Computed values

With rev-vdW-DF2, we obtain for the reaction CHC* + O* → C2* + OH* on the Ni(111) surface a stretched C-H bond length in the TS geometry (bond breaking) of 1.45 Å, a TS H···O distance (bond formation) of 1.21 Å, a ν_imag of the transition state (magnitude, slab frozen) of 1504 cm⁻¹, a Bader charge on the adsorbate in the transition state (net) of -1.42 e and a zero-point energy correction to the forward activation energy of -0.15 eV.